According to LDA, a neutral N-on-Br antisite defect (N_Br) in Br₂Li₅N [#71] (cell size N_atoms = 40) has a calculated widest gap near the Fermi level of 1.840 eV and a calculated gap between filled and empty levels of 0.050 eV. At the PET-OMat-S (machine-learned potential) level, As on the Se site (As_Se) (next to 2 Cd and 4 Mg) in Cd₄Mg₂S₃Se₃ [#10] (1 out of 6) shows a substitution energy of 2.06 eV. According to rev-vdW-DF2, MgYCu2 [Fm-3m] has a formation energy of -0.23 eV/atom. According to r²SCAN, a neutral Cs-on-K antisite defect (Cs_K) in ordered Cs₀.₅K₀.₅MgSb [#99] (24 atoms per supercell, pure elements as reference) has a formation energy of -0.05 eV.